Simulation summary

Formula  System  Method  Remark  Result
the gas-phase protolysis SiHF2CH3 + HF → SiHF3 + CH4  -  PBE0-D3(BJ)//ωB97X-D3(BJ)  -  reaction enthalpy at 298 K -136.3 kJ/mol
cubic Y2O3  substitutional copper impurity at the yttrium site, charge +1, spin 1/2, on the Y site with 6 O at a mean 2.28 Å, about C1 symmetry, nucleus: O with 3 Y at 2.27 to 2.37 Å, with the most spin  HSE  -  principal ¹⁷O hyperfine value (smallest in size) 79.9 MHz; principal ¹⁷O hyperfine value (middle in size) 81.4 MHz; principal ¹⁷O hyperfine value (largest in size) -292 MHz; core-polarization part of the isotropic ¹⁷O hyperfine coupling 106 MHz
GaN  interstitial tungsten atom, charge +2, spin 1, about Cs symmetry, nucleus: Ga with 4 N at 1.89 to 2.05 Å and 1 Ga at 2.62 Å, 3.25 Å from the atom with the most spin, mean of 2 alike  r2SCAN on HSE06 geometries  the isotropic part lacks core polarization; in a test radical the isotropic part was over 25% off the all-electron value  isotropic ⁶⁹Ga hyperfine coupling a 38.2 MHz; axial ⁶⁹Ga hyperfine coupling b (A∥ = a + 2b) 1.65 MHz
hydrogen-passivated germanium (110) surface  reaction SiH3CH3(g) + H* → SiH2CH3* + H2(g) (exchange with a surface group; the two bonds swap partners) at a surface Ge atom, cell cross-section 1.36 nm² parallel to the surface  rev-vdW-DF2//r2SCAN+rVV10  not checked against measurements  adsorption energy before reaction (negative if bound) -0.19 eV; reaction energy (from the separated reactants to the separated products) -0.31 eV; reaction energy (from the separated reactants to the adsorbed products, before desorption) -0.35 eV; desorption energy of the gaseous product 0.04 eV
an O vacancy near the interface of orthorhombic Hf0.5Zr0.5O2(100) on amorphous SiO2  0.6 Å into the amorphous SiO2 from interface 1, total charge +2, reaction: H in the O vacancy + H on a nearby anion → the vacancy + H2  HISS  one path at one site in one model; more than one step, with one saddle converged; not checked against measurements  forward barrier 2.31 eV
ferroelectric Pca2_1 HfO2(001) film sandwiched between W(110) electrodes under short-circuit conditions  8 cation planes thick, bcc W strained to fit the film, abrupt single-domain model, polarization counted from cubic fluorite, with 1/2 O removed and 1/2 N added for each outermost cation at its top interface  TASK on r2SCAN+rVV10 geometries  not checked against measurements  difference between the polarities in the two interfaces' mean electron barrier (polarized up minus down) -0.60 eV
elementary step cyclo[C(CH2CH3)CH2CH2CH2CH2]* → cyclo[C(CH2CH3)CH2CH2CH2CH]* + H* on the Co/Si-terminated CoSi2(110) surface  -  optB88-vdW//rev-vdW-DF2  the same calculation in rev-vdW-DF2 missed its lab check  activation barrier from the adsorbed reactant 0.71 eV
the reaction Al(EtCp)I2* → AlI2* + (EtCp)* on Al-terminated Ni2Al3(10-11)  -  r2SCAN+rVV10//rev-vdW-DF2  the same calculation in rev-vdW-DF2 missed its lab check  energy of the transition state relative to the gas-phase reactant -2.47 eV